HSE06 run on (100) monoclinic FeBi2F8 surface (space group #12), 9.3 Å slab finished: avg. NN distance rNN = 2.067 Å, separation of the film's two opposite outermost atomic planes = 7.859 Å, shortest interatomic distance d_min = 1.814 Å
PBEsol run on (11-20) rhombohedral CrB2 surface (space group #166), 5.8 Å slab finished: avg. NN distance rNN = 1.811 Å, separation of the film's two opposite outermost atomic planes = 4.525 Å, shortest interatomic distance d_min = 1.632 Å
HSE06 run on (100) Li2WO4-IV surface (space group #15), 9.8 Å slab finished: avg. NN distance rNN = 1.844 Å, separation of the film's two opposite outermost atomic planes = 7.996 Å, shortest interatomic distance d_min = 1.782 Å
r2SCAN run on (101) tetragonal Ti2TaNi2Al5 surface (space group #127), 3.6 Å slab finished: avg. NN distance rNN = 2.454 Å, separation of the film's two opposite outermost atomic planes = 3.331 Å, shortest interatomic distance d_min = 2.365 Å
PBEsol run on YZnSn2, (100) slab, thickness ~9 Å, Si replacing the outermost Sn atoms finished: avg. NN distance rNN = 2.694 Å, vertical distance between the top and bottom atoms = 6.338 Å, distance from a substituted site to the nearest host atom in the film = 2.403 Å
r2SCAN run on (100) tetragonal CaPd2Zn2 surface (space group #139), 6.1 Å slab finished: avg. NN distance rNN = 2.602 Å, separation of the film's two opposite outermost atomic planes = 4.460 Å, shortest interatomic distance d_min = 2.458 Å
PBEsol run on CrAsTe (space group P213), (001) surface, 12.5 Å film finished: avg. NN distance rNN = 2.521 Å, separation of the film's two opposite outermost atomic planes = 10.99 Å, shortest interatomic distance d_min = 2.403 Å
r2SCAN run on La3Ga3Ge (space group Imm2), (010) surface, 11.1 Å film finished: avg. NN distance rNN = 2.795 Å, separation of the film's two opposite outermost atomic planes = 9.053 Å, shortest interatomic distance d_min = 2.487 Å
r2SCAN run on (110) monoclinic Nb2WMo8 surface (space group #12), 9.3 Å slab finished: avg. NN distance rNN = 2.583 Å, separation of the film's two opposite outermost atomic planes = 8.537 Å, shortest interatomic distance d_min = 2.473 Å
PBEsol run on Fe4Ni5, (100) slab, roughly 11 Å in thickness, a {110} face of the cubic parent, outermost iron substituted with manganese finished: avg. NN distance rNN = 2.424 Å, vertical distance between the top and bottom atoms = 10.53 Å, distance from a substituted site to the nearest host atom in the film = 2.523 Å
r2SCAN run on (010) orthorhombic ordered HfZr0.5Ti0.5N surface (space group #38), 15.0 Å slab finished: avg. NN distance rNN = 2.160 Å, separation of the film's two opposite outermost atomic planes = 14.06 Å, shortest interatomic distance d_min = 2.078 Å
HSE06 run on Ba2SrSeO6 (space group Fm-3m), (110) surface, 11.8 Å film finished: avg. NN distance rNN = 2.034 Å, separation of the film's two opposite outermost atomic planes = 10.97 Å, shortest interatomic distance d_min = 1.722 Å
r2SCAN run on Fr2Pd3Te4 (space group Fmmm), (110) surface, 8.9 Å film finished: avg. NN distance rNN = 2.887 Å, separation of the film's two opposite outermost atomic planes = 8.616 Å, shortest interatomic distance d_min = 2.514 Å
r2SCAN run on (100) tetragonal BaPtIn3 surface (space group #107), 4.8 Å slab finished: avg. NN distance rNN = 2.799 Å, separation of the film's two opposite outermost atomic planes = 3.642 Å, shortest interatomic distance d_min = 2.651 Å
r2SCAN run on (110) cubic MgYPdAg surface (space group #216), 16.8 Å slab finished: avg. NN distance rNN = 2.851 Å, separation of the film's two opposite outermost atomic planes = 14.79 Å, shortest interatomic distance d_min = 2.753 Å
r2SCAN run on (010) monoclinic Al2B2N3As surface (space group #8), 4.0 Å slab finished: avg. NN distance rNN = 1.619 Å, shortest interatomic distance d_min = 1.424 Å